CdZn2O3 in Cmc21, -2% biaxial strain in the (001) plane by DFT (PBE) => energy relative to the unstrained cell 5.910 meV/atom, mean in-plane stress, positive in tension -3.417 GPa
MnFeCo₃Ni₃ in P4̄m2, #115, +1.2% biaxial strain in the (001) plane by MEAM (force field) => energy relative to the unstrained cell 2.459 meV/atom, mean in-plane stress, positive in tension 2.847 GPa
Ga2PAs in P-4m2, +0.5% biaxial strain in the (100) plane by GFN1-xTB (tight binding) => energy relative to the unstrained cell 0.407 meV/atom, mean in-plane stress, positive in tension 0.591 GPa
ordered Ba₀.₅Sr₀.₅Hf₀.₅Zr₀.₅O₃ in F4̄3m, #216, -2% biaxial strain in the (001) plane by r2SCAN meta-GGA => energy relative to the unstrained cell 15.32 meV/atom, mean in-plane stress, positive in tension -8.705 GPa
Pb₅CdTe₆ in C2/m, #12, +4.5% uniaxial strain along [010] by LAK => energy relative to the unstrained cell 3.574 meV/atom, uniaxial stress, positive in tension 1.142 GPa
In2GaAlO6 in Cm, +2% biaxial strain in the (001) plane by SevenNet-0 (machine-learned potential) => energy relative to the unstrained cell 4.902 meV/atom, mean in-plane stress, positive in tension 3.053 GPa
MoSSe, nanosheet, +1.5% biaxial strain in its plane by DFT-LDA => energy relative to the unstrained cell 6.604 meV/atom, mean in-plane stress, positive in tension 2.315 N/m
rock-salt KF, +1.5% uniaxial strain along [111] by PBE+D3(BJ) => energy relative to the unstrained cell 0.479 meV/atom, uniaxial stress, positive in tension 0.544 GPa
LaBi3O8 in Cm, +1.5% biaxial strain in the (100) plane by r2SCAN meta-GGA => energy relative to the unstrained cell 3.997 meV/atom, mean in-plane stress, positive in tension 2.992 GPa
ordered W₀.₅Mo₀.₅S₂ in P3̄m1, #164, +1% biaxial strain in the (0001) plane, other dimensions held by r2SCAN+D3(BJ)+SOC => energy relative to the unstrained cell 3.356 meV/atom, mean in-plane stress, positive in tension 2.938 GPa
BaGaGeH in P3m1, #156, +4.5% biaxial strain in the (11-20) plane, other dimensions held by DFT (PBE) => energy relative to the unstrained cell 24.48 meV/atom, mean in-plane stress, positive in tension 3.678 GPa
kesterite Cu₂ZnGeSe₄, -4.5% biaxial strain in the (100) plane by r2SCAN meta-GGA => energy relative to the unstrained cell 24.96 meV/atom, mean in-plane stress, positive in tension -4.215 GPa
ordered WS₀.₅Se₁.₅ in P3m1, #156, +0.75% uniaxial strain along [1-100] by r2SCAN+D3(BJ) => energy relative to the unstrained cell 0.719 meV/atom, uniaxial stress, positive in tension 1.528 GPa
GaAl₂As₃ in P3m1, #156, +0.8% uniaxial strain along [1-100] by GFN1-xTB (tight binding) => energy relative to the unstrained cell 0.346 meV/atom, uniaxial stress, positive in tension 0.622 GPa
Cd3Ga2SnO8 in Cm, -2% biaxial strain in the (100) plane by DFT (PBE) => energy relative to the unstrained cell 6.813 meV/atom, mean in-plane stress, positive in tension -4.030 GPa
Al2AsSb in Cm, -0.8% biaxial strain in the (100) plane by DFT (PBEsol) => energy relative to the unstrained cell 1.441 meV/atom, mean in-plane stress, positive in tension -1.078 GPa
Si₂GeN₄ in P2₁/m, #11, +2.4% biaxial strain in the (100) plane by PET-OMat-S (machine-learned potential) => energy relative to the unstrained cell 16.72 meV/atom, mean in-plane stress, positive in tension 9.555 GPa
SnGe2N4 in P21/m, -1% biaxial strain in the (100) plane by MACE-MPA-0 (machine-learned potential) => energy relative to the unstrained cell 2.218 meV/atom, mean in-plane stress, positive in tension -2.531 GPa
Mo₃TlTe₃ in P6₃/m, #176, -1% biaxial strain in the (10-10) plane by DFT (PBEsol) => energy relative to the unstrained cell 2.174 meV/atom, mean in-plane stress, positive in tension -1.349 GPa
BiYO₂Te in I4mm, #107, +2.4% uniaxial strain along [100] by PBE+D3(BJ) => energy relative to the unstrained cell 4.558 meV/atom, uniaxial stress, positive in tension 3.215 GPa
inverse spinel MgGa₂O₄ in Imma, #74, -2.4% uniaxial strain along [010] by r2SCAN meta-GGA => energy relative to the unstrained cell 5.314 meV/atom, uniaxial stress, positive in tension -7.093 GPa
ordered PtPdGe₀.₅Si₁.₅ in Pm, #6, -0.75% uniaxial strain along [010] by SevenNet-l3i5 (machine-learned potential) => energy relative to the unstrained cell 0.150 meV/atom, uniaxial stress, positive in tension -0.399 GPa
ordered Ti₀.₅Hf₀.₅O₂ in Cmmm, #65, -1.6% biaxial strain in the (001) plane by SevenNet-l3i5 (machine-learned potential) => energy relative to the unstrained cell 6.477 meV/atom, mean in-plane stress, positive in tension -5.637 GPa
ordered Mg₀.₇₅Zn₀.₂₅O in R3̄m, #166, +1% uniaxial strain along [11-20], other dimensions held by rigid-ion Morse (force field) => energy relative to the unstrained cell 0.900 meV/atom, uniaxial stress, positive in tension 3.031 GPa